InBi2GaO6 (R3); PBE; conduction-band effective mass 1.68 m0
Cs4SnPb3F12 (Im-3m); PBEsol; conduction-band effective mass 0.39 m0
ordered Cs0.5Rb0.5O (Imm2); PBE+D4; conduction-band effective mass 0.61 m0
ordered AlAs0.25P0.75 (P-43m); LDA; conduction-band effective mass 0.30 m0
WMoSTe2Se (Pmn2_1); PBE+D3(BJ); conduction-band effective mass 0.42 m0
ordered AlP0.5As0.5 (P-4m2); r2SCAN; conduction-band effective mass 0.30 m0
Y2ScAlN4 (R3m); PBE (remark: doubtful: the gap is so narrow that the bands may be inverted); conduction-band effective mass 0.25 m0
WMoTeSSe2 (Pm); LDA (remark: doubtful); conduction-band effective mass 0.55 m0
CdMgZn2O4 (Amm2); PBEsol; conduction-band effective mass 0.17 m0
Cd2HgZnS2Se2 (Aem2); r2SCAN; conduction-band effective mass 0.10 m0
HfSnSi2O8 (P-1); PBE; conduction-band effective mass 0.37 m0
Li2CaNb2O7 (Cmcm); PBEsol; conduction-band effective mass 0.51 m0
ordered W0.5Mo0.5O3 (Pm); r2SCAN (remark: doubtful); conduction-band effective mass 0.72 m0
ordered Cs0.75Rb0.25H (Pm-3m); PBEsol; conduction-band effective mass 0.47 m0
ordered Sn0.2Si0.4Ge0.4 (Cm); r2SCAN; conduction-band effective mass 0.26 m0
AlIn2GaO6 (R3); r2SCAN; conduction-band effective mass 0.25 m0